Computed values

Hf₃SiO₈ (I-42m, no. 121) by PBEsol => volume 10.5 Å³/atom